Task: estimate the PBEsol ΔSCF on r²SCAN+rVV10 geometries result for a C atom (in a molecule with no bond to the surface; bonded to 3 H and Si; one of 6 alike) of intact adsorbed SiMe3(NHSiMe3) on (0001)-oriented α-Al<sub>2</sub>O<sub>3</sub> with its surface hydroxylated to 15.3 bridging OH per nm² (at a coverage of 0.73/nm²) (remark: not checked against measurements).
Answer: core-level C 1s binding-energy shift (relative to C bonded to 3 H and Si in gaseous SiMe3(NHSiMe3)) -1.16 eV

Q: What does PBEsol ΔSCF on r²SCAN+rVV10 geometries give for a C atom (bonded to 3 H and N; one of 6 alike) of intact adsorbed HfCp(NMe2)3 on surface-hydroxylated m-HfO<sub>2</sub>(001) (7.6 OH_br/nm²) (at a coverage of 0.95/nm²) (remark: not checked against measurements; partly dissociated, with a bond stretched by over 18%; at best metastable, as a reacted form is lower)?
A: The ΔBE(C 1s) vs. C bonded to 3 H and 1 N in HfCp(NMe2)3(g) is -0.53 eV.

Task: estimate the PBEsol ΔSCF on r²SCAN+rVV10 geometries result for a C atom (in a molecule with no bond to the surface; bonded to H, C and N; one of 2 alike) of intact adsorbed 1,3-dimethylimidazol-2-ylidene on TMS-functionalized α-cristobalite SiO<sub>2</sub>(101) with 2.4 O-TMS and 2.4 OH per nm² (at a coverage of 0.61/nm²) (remark: not checked against measurements; one of several forms of this termination).
Answer: core-level C 1s binding-energy shift (relative to C bonded to H, C and N in gaseous IMe) 0.04 eV

Q: What does r²SCAN ΔSCF on r²SCAN+rVV10 geometries give for a C atom (bonded to 2 O and C, and to O of the surface) of intact adsorbed CF3COOH on ZrO<sub>2</sub>(-111) (monoclinic, clean surface) (at a coverage of 0.75/nm²) (remark: not checked against measurements; at best metastable, as a reacted form is lower; a bond of the surface opens)?
A: The C 1s core-level shift with respect to C bound to 2 O and another C in gaseous CF<sub>3</sub>COOH is -1.77 eV, the initial-state contribution to the C 1s core-level shift relative to C bonded to 2 O and C in gas-phase CF<sub>3</sub>COOH is 0.37 eV and the C 1s final-state shift vs. C with 2 O and one C as nearest neighbors in CF<sub>3</sub>COOH vapor is -2.14 eV.

Task: estimate the PBEsol ΔSCF on HSE06 geometries result for an added C atom (bonded to 1 O at 1.41 Å, 2 N at 1.53 to 1.55 Å and 1 C at 1.58 Å; 0.9 Å into the 4H-SiC from the interface) at C on Si's site (charge 0; 0.9 Å into the 4H-SiC from the interface) in a stack of nitrided SiO<sub>2</sub> on the (11-20) face of 4H-SiC (remark: atoms' shifts narrowly missed their lab check; one small model of the interface).
Answer: C 1s binding energy shift with respect to the average in the interior of defect-free 4H-SiC 5.75 eV, ΔE<sub>init</sub>(C 1s) relative to the mean binding energy inside defect-free 4H-SiC 5.12 eV and final-state contribution to the C 1s core-level shift relative to the mean line inside defect-free 4H-SiC 0.63 eV

Q: What does RPBE ΔSCF on r²SCAN+rVV10 geometries give for a C atom (bonded to 3 C and Ru) of intact adsorbed (2,4-dimethylpentadienyl)(ethylcyclopentadienyl)ruthenium on pristine W(110) (at a coverage of 0.88/nm²) (remark: not checked against measurements; partly dissociated, with a bond stretched by over 18%; a charge-transfer final state, so the main line may lie higher)?
A: The core-level C 1s binding-energy shift (relative to C bonded to 3 C and Ru in gaseous Ru(EtCp)(dmpd), 1.42, 1.43, 1.50 and 2.23 Å from its heavy neighbours, after adding the adsorbate-free surface's work function) is -0.59 eV.